When the point defect Se_As in cubic boron monoarsenide (F4̄3m, #216) (q = +1) is calculated with DFT (PBEsol), the distance between Se and its 4 nearest B neighbours is 2.10 Å and the longitudinal force constant Φ_L(Se–B) for the 4 B atoms nearest to Se is 5.2 eV/Å².